First-principles data

- Ga₆Sr (P4/nbm, no. 125): r²SCAN (remark: doubtful) formation energy from the elements -0.30 eV per atom
- Ba3AuAg3 (C2/m): HSE (remark: doubtful: it includes the strain energy of another functional's geometry) formation energy from the elements -0.37 eV per atom
- Cu₃Ni (Pmmn, no. 59): rev-vdW-DF2 (remark: doubtful: it includes the strain energy of another functional's geometry) formation energy from the elements 0.02 eV per atom
- Sc6AlN7 (R-3m): r2SCAN+D3(BJ) formation energy from the elements -2.13 eV per atom
- indium(I) selenide (In₂Se) (P3̄m1, no. 164): r²SCAN formation energy from the elements -0.39 eV per atom
- Al2Si2S3O3 (P1): GGA-PBEsol formation energy from the elements -1.70 eV per atom
- Cd₂PbSe₄Zn (Cm, no. 8): LDA (remark: doubtful: it includes the strain energy of another functional's geometry) formation energy from the elements -0.44 eV per atom
- Al₆NiZn₂ (P6̄2m, no. 189): r2SCAN+rVV10 formation energy from the elements -0.13 eV per atom
- AlLaO₆Sc₂ (R3, no. 146): vdW-DF-cx formation energy from the elements -3.70 eV per atom
- Au₅Ba₄Sr (P4/mmm, no. 123): GGA-PBEsol formation energy from the elements -0.66 eV per atom
- Ac₄Ag₄O₄S₃Se (I4mm, no. 107): r²SCAN formation energy from the elements -2.24 eV per atom
- Al₂AsGa₃NP₃ (C222₁, no. 20): r²SCAN formation energy from the elements -0.59 eV per atom
- Ba3Cu6SiGe2 (C2/m): PBEsol+D3(BJ) (remark: doubtful: it includes the strain energy of another functional's geometry) formation energy from the elements -0.23 eV per atom
- BiLi₁₂O₁₆Ta₃ (R3m, no. 160): HSE formation energy from the elements -2.31 eV per atom
- GeNiSiY (Cmcm, no. 63): GGA-PBEsol (remark: doubtful: it includes the strain energy of another functional's geometry) formation energy from the elements -0.88 eV per atom
- AsSr₂ (I4/mmm, no. 139): PBEsol+D3(BJ) (remark: doubtful: it includes the strain energy of another functional's geometry) formation energy from the elements -0.92 eV per atom